{"formula": "octafluorocyclobutane adsorbed on W(110), with half a layer of O in threefold hollows (2×1)", "case": "coverage 0.88 per nm², intact", "xc": "r2SCAN+rVV10", "shortest nonbonded distance from adsorbate F to surface W [Å]": 3.41}